First-principles data

* amorphous N54Si46 at 2.994 g/cm³: r²SCAN+rVV10 (remark: a learned potential made the glass) pressure -2.0 GPa
* glassy B42Si30C21H7 (mass density 2.500 g cm⁻³): r²SCAN+rVV10 (remark: a learned potential made the glass) pressure -1.6 GPa
* glassy Si56C31O6H7 (at.%, mass density 2.171 g cm⁻³): r²SCAN+rVV10 (remark: a learned potential made the glass) pressure -4.6 GPa
* glassy C66.7H33.3 (mass density 1.8 g cm⁻³): r²SCAN+rVV10 (remark: a learned potential made the glass) pressure 1.6 GPa
* glassy Si8B35C57 (at.%, mass density 2.946 g cm⁻³): r²SCAN+rVV10 (remark: a learned potential made the glass; the glass is under strong stress) pressure 14.3 GPa
* glassy Si81N19 (at.%, mass density 2.513 g cm⁻³): r²SCAN+rVV10 (remark: a learned potential made the glass) pressure 0.7 GPa
* glassy H35C27B20N18 (mass density 2.820 g cm⁻³): r²SCAN+rVV10 (remark: a learned potential made the glass; the glass is under strong stress) pressure 45.0 GPa
* glassy Si65H22N7C6 (mass density 2.010 g cm⁻³): r²SCAN+rVV10 (remark: a learned potential made the glass; the alloy has partly unmixed) pressure -0.8 GPa
* glassy H50Si50 (mass density 2.073 g cm⁻³): r²SCAN+rVV10 (remark: a learned potential made the glass) pressure 9.0 GPa
* glassy C60H40 (mass density 1.812 g cm⁻³): r²SCAN+rVV10 (remark: a learned potential made the glass) pressure 5.6 GPa
* glassy C59H41 (mass density 1.718 g cm⁻³): r²SCAN+rVV10 (remark: a learned potential made the glass) pressure 3.3 GPa
* glassy B28C72 (at.%, mass density 2.901 g cm⁻³): r²SCAN+rVV10 (remark: a learned potential made the glass) pressure 9.5 GPa
* amorphous C48H27B25 at 2.007 g/cm³: r²SCAN+rVV10 (remark: a learned potential made the glass) pressure 4.3 GPa
* amorphous Si54H46 at 1.951 g/cm³: r²SCAN+rVV10 (remark: a learned potential made the glass) pressure 4.9 GPa
* glassy C72H28 (mass density 2.498 g cm⁻³): r²SCAN+rVV10 (remark: a learned potential made the glass; the glass is under strong stress) pressure 15.7 GPa
* glassy C69H31 (mass density 1.988 g cm⁻³): r²SCAN+rVV10 (remark: a learned potential made the glass) pressure 7.0 GPa
* glassy C63Si32H5 (mass density 2.841 g cm⁻³): r²SCAN+rVV10 (remark: a learned potential made the glass) pressure 0.8 GPa
* amorphous N49Si46B5 at 2.811 g/cm³: r²SCAN+rVV10 (remark: a learned potential made the glass) pressure -2.8 GPa
* glassy Si81N12O7 (at.%, mass density 2.475 g cm⁻³): r²SCAN+rVV10 (remark: a learned potential made the glass) pressure 1.5 GPa
* glassy Si93N7 (at.%, mass density 2.336 g cm⁻³): r²SCAN+rVV10 (remark: a learned potential made the glass) pressure -0.5 GPa
* glassy Si79N11H10 (mass density 2.283 g cm⁻³): r²SCAN+rVV10 (remark: a learned potential made the glass) pressure 0.1 GPa
* glassy Si36C40N24 (at.%, mass density 2.122 g cm⁻³): r²SCAN+rVV10 (remark: a learned potential made the glass) pressure -3.6 GPa
* amorphous Si57H43 at 1.706 g/cm³: r²SCAN+rVV10 (remark: a learned potential made the glass) pressure 0.7 GPa
* amorphous B47N46C7 at 3.114 g/cm³: r²SCAN+rVV10 (remark: a learned potential made the glass; the glass is under strong stress) pressure 11.8 GPa
* glassy C43Si36H21 (mass density 2.476 g cm⁻³): r²SCAN+rVV10 (remark: a learned potential made the glass) pressure -3.7 GPa
* glassy Si36N28C20H16 (mass density 2.019 g cm⁻³): r²SCAN+rVV10 (remark: a learned potential made the glass) pressure -3.0 GPa
* amorphous C58H42 at 2.461 g/cm³: r²SCAN+rVV10 (remark: a learned potential made the glass; the glass is under strong stress) pressure 29.5 GPa
* glassy H50Si30N20 (mass density 1.970 g cm⁻³): r²SCAN+rVV10 (remark: a learned potential made the glass) pressure 4.0 GPa
* glassy Si77H23 (mass density 2.113 g cm⁻³): r²SCAN+rVV10 (remark: a learned potential made the glass) pressure 1.9 GPa
* glassy Si36H27B21N16 (mass density 2.413 g cm⁻³): r²SCAN+rVV10 (remark: a learned potential made the glass) pressure 6.9 GPa
* glassy C86H14 (mass density 2.165 g cm⁻³): r²SCAN+rVV10 (remark: a learned potential made the glass) pressure 2.9 GPa
* glassy C63B32H5 (mass density 2.732 g cm⁻³): r²SCAN+rVV10 (remark: a learned potential made the glass; the glass is under strong stress) pressure 10.7 GPa